Calculations on Zr on Ru's site in amorphous Ru80P20 (mean over sites) with r2SCAN meta-GGA (remark: this method missed its lab check; a learned potential made the glass; other atoms move most in some hops; some hops end in hardly any well; only 2 sites gave a value; sites were chosen for an easy hop of the host's atom) yield an activation energy of the vacancy hop relative to Ru's own (barrier difference less binding) of -0.96 eV.